According to PET-OMat-S (machine-learned potential), orthorhombic LuCu6Al6 (space group Immm, No. 71) (biaxially strained by -1.6% in the (001) plane) has an energy difference ΔE with respect to the unstrained lattice of 5.542 meV atom⁻¹ and a mean in-plane stress (negative in compression) of -3.964 GPa.
At the PBE+D3(BJ) level, Janus SnSSe (biaxially strained by +1.5% in the (0001) plane) shows an energy difference ΔE with respect to the unstrained lattice of 4.103 meV atom⁻¹ and a mean in-plane stress (negative in compression) of 1.787 GPa.
According to PET-OMat-S (machine-learned potential), GeSiP2 (space group Cm) (+3% biaxial strain in the (010) plane) has an energy difference ΔE with respect to the unstrained lattice of 16.09 meV atom⁻¹ and a mean in-plane stress (negative in compression) of 4.790 GPa.
According to LDA, tetragonal CuSnO2 (space group P4mm, No. 99) ([100] axis strained uniaxially by +3%) (remark: doubtful) has an energy difference ΔE with respect to the unstrained lattice of 5.752 meV atom⁻¹.
At the MACE-MPA-0 (machine-learned potential) level, monoclinic In3AlN4 (space group Pc, No. 7) (+2% biaxial (001) strain at constant perpendicular cell length) shows an energy difference ΔE with respect to the unstrained lattice of 10.56 meV atom⁻¹ and a mean in-plane stress (negative in compression) of 5.572 GPa.
According to PET-OMat-S+D3(BJ) (machine-learned potential), rhombohedral ZnSiN2 (zinc silicon nitride) (space group R3m, No. 160) (biaxially strained by +1.2% in the (0001) plane) has an energy difference ΔE with respect to the unstrained lattice of 3.428 meV atom⁻¹ and a mean in-plane stress (negative in compression) of 4.362 GPa.
According to LDA, cubic SnSi3C4 (space group P-43m, No. 215) ([111] axis strained uniaxially by -2.4%) has an energy difference ΔE with respect to the unstrained lattice of 9.335 meV atom⁻¹ and a uniaxial stress (tension positive) of -11.06 GPa.
According to GFN1-xTB (tight binding), trigonal Ga5AlPAs5 (space group P3m1, No. 156) ([1-100] axis strained uniaxially by +1%) has an energy difference ΔE with respect to the unstrained lattice of 0.560 meV atom⁻¹ and a uniaxial stress (tension positive) of 0.798 GPa.
At the PET-MAD-S 1.6 (machine-learned potential) level, trigonal MgZn3O4 (space group P3m1, No. 156) ([0001] axis strained uniaxially by -1%) shows an energy difference ΔE with respect to the unstrained lattice of 0.468 meV atom⁻¹ and a uniaxial stress (tension positive) of -1.256 GPa.
At the PBE level, BaSrTi2O6 (space group P4/mmm) (-1.5% biaxial strain in the (001) plane) shows an energy difference ΔE with respect to the unstrained lattice of 6.391 meV atom⁻¹ and a mean in-plane stress (negative in compression) of -5.304 GPa.
According to PBEsol, Ruddlesden–Popper Li2SrNb2O7 (space group I4/mmm, No. 139) (biaxially strained by -1.5% in the (001) plane) has an energy difference ΔE with respect to the unstrained lattice of 5.901 meV atom⁻¹ and a mean in-plane stress (negative in compression) of -5.268 GPa.
At the PET-MAD-S 1.6+D3(BJ) (machine-learned potential) level, tsumoite (bismuth monotelluride) (biaxially strained by -1.6% in the (0001) plane) shows an energy difference ΔE with respect to the unstrained lattice of 2.645 meV atom⁻¹ and a mean in-plane stress (negative in compression) of -0.783 GPa.
At the SevenNet-0 (machine-learned potential) level, rhombohedral YZnGaO4 (space group R3m, No. 160) (+1.6% biaxial (10-10) strain at constant perpendicular cell length) shows an energy difference ΔE with respect to the unstrained lattice of 6.511 meV atom⁻¹ and a mean in-plane stress (negative in compression) of 4.907 GPa.
At the MACE-MPA-0 (machine-learned potential) level, orthorhombic WTiSi2 (space group Pmc2_1, No. 26) ([001] axis strained uniaxially by -1%) (remark: doubtful: it relaxed to a cell whose proportions differ from the given one's by over 8%) shows an energy difference ΔE with respect to the unstrained lattice of 0.544 meV atom⁻¹ and a uniaxial stress (tension positive) of -1.239 GPa.
According to MACE-MPA-0+D3(BJ) (machine-learned potential), monoclinic Li2ZrO3 (space group C2/c) (-1.5% biaxial strain in the (001) plane) has an energy difference ΔE with respect to the unstrained lattice of 3.512 meV atom⁻¹ and a mean in-plane stress (negative in compression) of -3.836 GPa.
According to AM05, cubic CaCl2 (calcium dichloride) (space group Fm-3m, No. 225) (+3% biaxial (001) strain at constant perpendicular cell length) has an energy difference ΔE with respect to the unstrained lattice of 12.60 meV atom⁻¹ and a mean in-plane stress (negative in compression) of 2.710 GPa.